DFT results

| formula | space group | system | expt. | functional | result |
|---|---|---|---|---|---|
| ZnIn4As4Te | I-4 | - | - | DFT (r2SCAN) | density 5.55 g/cm³; energy above competing phases 29 meV/atom; cohesive energy 2.88 eV/atom |
| Tl2La4O4Te3 | I4/mmm, No. 139 | - | - | DFT (r2SCAN) | density 7.13 g/cm³; cohesive energy 5.53 eV/atom |
| KCuSnTe2 | Pnma, No. 62 | - | - | r2SCAN+rVV10 | density 5.00 g/cm³; energy above competing phases 83 meV/atom; cohesive energy 3.16 eV/atom |
| TlBa2SbO6 | C2/m, No. 12 | - | - | DFT (r2SCAN) | density 7.74 g/cm³; energy above competing phases -46 meV/atom; cohesive energy 4.69 eV/atom |
| CsTe4 | P21/c, No. 14 | - | - | r2SCAN+rVV10 | density 5.22 g/cm³; energy above competing phases 44 meV/atom; cohesive energy 2.59 eV/atom |
| HfTeS | Pnma, No. 62 | - | - | DFT (r2SCAN) | density 8.79 g/cm³; energy above competing phases 232 meV/atom; cohesive energy 5.03 eV/atom |
| Ba2N | R3m | - | - | r2SCAN+rVV10 | density 4.78 g/cm³; energy above competing phases 113 meV/atom; cohesive energy 3.61 eV/atom; states at Fermi level 0.31 per eV per atom |
| PdIn7V7O28(SO4) | P1, No. 1 | - | - | r2SCANh | density 4.67 g/cm³; energy above competing phases 29 meV/atom |
| La9C48O8 | R-3m, No. 166 | - | - | r2SCAN+rVV10 | density 4.17 g/cm³; energy above competing phases 37 meV/atom; cohesive energy 7.42 eV/atom; states at Fermi level 0.29 per eV per atom |
| Pt8Ga2AlGe5 | Pm | - | - | OFR2 | density 13.59 g/cm³; states at Fermi level 0.25 per eV per atom |
| Pb3Bi24HfTe12Se12S4 | Cm, No. 8 | - | - | DFT (r2SCAN) | density 7.65 g/cm³; energy above competing phases 53 meV/atom; cohesive energy 2.85 eV/atom; states at Fermi level 0.20 per eV per atom |
| SrMg3Hf4O12 | R3, No. 146 | - | - | DFT (r2SCAN) | density 7.34 g/cm³; energy above competing phases 81 meV/atom; cohesive energy 6.76 eV/atom |
| NaNi2AlO6 | Cmcm | - | - | r2SCAN+U+rVV10 | density 3.93 g/cm³ |
| LuAlO3 | Ia-3 | - | LuAlO3 (Pnma): density = 8.4 g/cm³ (298 K, Ce-activated) | DFT (r2SCAN) | density 7.39 g/cm³; energy above competing phases 43 meV/atom; cohesive energy 6.86 eV/atom |
| Ni4Co4Ga3O16 | P-4m2, No. 115 | - | - | DFT (r2SCAN) | density 5.89 g/cm³; energy above competing phases 31 meV/atom; cohesive energy 4.82 eV/atom; states at Fermi level 0.22 per eV per atom |
| Ta8BiTe | I4mm | - | - | r2SCAN+rVV10 | density 14.23 g/cm³; energy above competing phases 24 meV/atom; cohesive energy 7.23 eV/atom; states at Fermi level 0.74 per eV per atom |
| Fe2CoPd3 | P4/mmm | - | - | DFT (r2SCAN) | density 10.06 g/cm³; energy above competing phases 46 meV/atom; cohesive energy 4.53 eV/atom; states at Fermi level 0.54 per eV per atom |
| VCrP | Pnma, No. 62 | - | - | r2SCAN+rVV10 | density 6.08 g/cm³; energy above competing phases 11 meV/atom; cohesive energy 4.73 eV/atom; states at Fermi level 0.56 per eV per atom |
| Ta3Co2Pd2 | I4/mmm, No. 139 | no spin | - | DFT (r2SCAN) | density 14.18 g/cm³; cohesive energy 6.08 eV/atom; states at Fermi level 0.777 per eV per atom |
| ScCuGe | P-62m, No. 189 | - | - | DFT (r2SCAN) | density 6.23 g/cm³; energy above competing phases -62 meV/atom; cohesive energy 4.64 eV/atom; states at Fermi level 0.15 per eV per atom |
| K4BaCu6O12 | Cmmm, No. 65 | - | - | r2SCAN+U | density 3.78 g/cm³; energy above competing phases 24 meV/atom |
| Sr3LaZnRuO8 | Amm2, No. 38 | - | - | DFT (r2SCAN) | density 5.97 g/cm³; energy above competing phases -13 meV/atom; cohesive energy 5.42 eV/atom |
| HfPt5Si | P4/mmm, No. 123 | - | - | DFT (r2SCAN) | density 17.75 g/cm³; energy above competing phases -28 meV/atom; cohesive energy 6.67 eV/atom; states at Fermi level 0.15 per eV per atom |
| KBa3SiS3 | I-43m, No. 217 | - | - | DFT (r2SCAN) | density 3.61 g/cm³; energy above competing phases 78 meV/atom; cohesive energy 4.33 eV/atom |